DFT (r2SCAN) predicts that a (10-10)-oriented surface of Ta<sub>5</sub>NbN<sub>6</sub> (space group No. 189) (4.5 Å thin film) has a mean distance to the nearest neighbour of 1.999 Å, a distance between the film's outermost nuclei of 3.459 Å and a shortest distance between two atoms of 1.979 Å.
DFT (PBEsol) predicts that the (100) surface of Mg5S4Te (space group I-4m2) (8.3 Å film) has a mean distance to the nearest neighbour of 2.431 Å, a distance between the film's outermost nuclei of 6.944 Å and a shortest distance between two atoms of 2.378 Å.
DFT (PBEsol) gives a (11-20)-oriented surface of wurtzite InSb (space group No. 186) (6.9 Å thin film) a mean distance to the nearest neighbour of 2.814 Å, a distance between the film's outermost nuclei of 5.121 Å and a shortest distance between two atoms of 2.797 Å.
DFT (PBE) predicts that a (100)-oriented surface of ordered Si<sub>0.5</sub>Ge<sub>0.5</sub>O<sub>2</sub> (space group No. 65) (6.1 Å thin film) has a mean distance to the nearest neighbour of 1.765 Å, a distance between the film's outermost nuclei of 5.878 Å and a shortest distance between two atoms of 1.682 Å.
DFT (PBEsol) gives the (100) surface of PdNiGe2 (space group Pmn21) (5.3 Å film) a mean distance to the nearest neighbour of 2.355 Å, a distance between the film's outermost nuclei of 3.555 Å and a shortest distance between two atoms of 2.298 Å.
PBE+D3(BJ) predicts that a sheet of beta-HfNBr (space group No. 166) (2L) has a mean distance to the nearest neighbour of 2.371 Å, a height between the outermost atoms of 16.30 Å and a mean spacing of the layers of 9.758 Å.
DFT (PBEsol) predicts that a (100)-oriented surface of Si<sub>3</sub>CGe<sub>2</sub> (space group No. 44) (7.2 Å thin film) has a mean distance to the nearest neighbour of 2.028 Å, a distance between the film's outermost nuclei of 6.120 Å and a shortest distance between two atoms of 1.797 Å.
DFT (PBEsol) gives the (110) surface of L10 CoPt (space group P4/mmm) (3.8 Å film) a mean distance to the nearest neighbour of 2.471 Å, a distance between the film's outermost nuclei of 1.874 Å and a shortest distance between two atoms of 2.431 Å.
DFT (PBE) predicts that a (0001)-oriented surface of ordered In<sub>0.25</sub>Al<sub>0.75</sub> (space group No. 194) (7.7 Å thin film) has a mean distance to the nearest neighbour of 2.905 Å, a distance between the film's outermost nuclei of 5.509 Å and a shortest distance between two atoms of 2.864 Å.
DFT (PBE) gives a (110)-oriented surface of L21 NbRu<sub>2</sub>Al (8.7 Å thin film) a mean distance to the nearest neighbour of 2.598 Å, a distance between the film's outermost nuclei of 6.763 Å and a shortest distance between two atoms of 2.542 Å.
DFT (PBEsol) gives a (001)-oriented surface of AuIn<sub>2</sub>Sb<sub>2</sub> (space group No. 13) (11.4 Å thin film) a mean distance to the nearest neighbour of 2.757 Å, a distance between the film's outermost nuclei of 10.53 Å and a shortest distance between two atoms of 2.694 Å.
DFT (PBEsol) predicts that the (11-20) surface of Pb3Cd2S3Te2 (space group R3m) (8.4 Å film) has a mean distance to the nearest neighbour of 2.692 Å, a distance between the film's outermost nuclei of 8.064 Å and a shortest distance between two atoms of 2.497 Å.
DFT (PBEsol) gives the (100) surface of WMo (space group Cmmm) (9.4 Å film) a mean distance to the nearest neighbour of 2.641 Å, a distance between the film's outermost nuclei of 7.566 Å and a shortest distance between two atoms of 2.609 Å.
DFT (PBE) predicts that a (100)-oriented surface of TiVCo<sub>2</sub>Si<sub>2</sub> (space group No. 31) (3.6 Å thin film) has a mean distance to the nearest neighbour of 2.302 Å, a distance between the film's outermost nuclei of 2.545 Å and a shortest distance between two atoms of 2.284 Å.
DFT (PBE) predicts that the (11-20) surface of wurtzite CdS (space group P63mc) (6.3 Å film) has a mean distance to the nearest neighbour of 2.506 Å, a distance between the film's outermost nuclei of 4.439 Å and a shortest distance between two atoms of 2.473 Å.
DFT (r2SCAN) gives a (10-10)-oriented surface of ZnO (11.4 Å thin film) a mean distance to the nearest neighbour of 1.922 Å, a distance between the film's outermost nuclei of 9.338 Å and a shortest distance between two atoms of 1.850 Å.
DFT (PBE) gives a (0001)-oriented surface of D019 Mg<sub>0.25</sub>Cd<sub>0.75</sub> (5.1 Å thin film) a mean distance to the nearest neighbour of 3.124 Å, a distance between the film's outermost nuclei of 2.644 Å and a shortest distance between two atoms of 3.124 Å.
DFT (PBEsol) predicts that a (100)-oriented surface of Bi<sub>2</sub>OSe<sub>2</sub> (space group No. 129) (4.0 Å thin film) has a mean distance to the nearest neighbour of 2.450 Å, a distance between the film's outermost nuclei of 2.505 Å and a shortest distance between two atoms of 2.093 Å.
DFT (PBEsol) gives a (11-20)-oriented surface of Ga<sub>3</sub>P<sub>2</sub>As (space group No. 156) (5.8 Å thin film) a mean distance to the nearest neighbour of 2.355 Å, a distance between the film's outermost nuclei of 4.532 Å and a shortest distance between two atoms of 2.318 Å.
DFT (PBEsol) predicts that a (001)-oriented surface of TiTa<sub>2</sub>Si<sub>6</sub> (space group No. 21) (19.7 Å thin film) has a mean distance to the nearest neighbour of 2.562 Å, a distance between the film's outermost nuclei of 17.58 Å and a shortest distance between two atoms of 2.538 Å.
DFT (PBE) predicts that a (100)-oriented surface of ZnSiO<sub>3</sub> (space group No. 12) (19.9 Å thin film) has a mean distance to the nearest neighbour of 1.799 Å, a distance between the film's outermost nuclei of 18.28 Å and a shortest distance between two atoms of 1.717 Å.
DFT (PBEsol) gives the (010) surface of Pt2GeSi (space group Pmc21) (18.1 Å film) a mean distance to the nearest neighbour of 2.415 Å, a distance between the film's outermost nuclei of 16.57 Å and a shortest distance between two atoms of 2.331 Å.
DFT (PBEsol) gives the (100) surface of Ga5P4Sb (space group I-4m2) (7.9 Å film) a mean distance to the nearest neighbour of 2.364 Å, a distance between the film's outermost nuclei of 6.900 Å and a shortest distance between two atoms of 2.319 Å.
DFT (PBE) predicts that the (010) surface of TiGeO4 (space group Cmmm) (13.0 Å film) has a mean distance to the nearest neighbour of 1.881 Å, a distance between the film's outermost nuclei of 12.51 Å and a shortest distance between two atoms of 1.814 Å.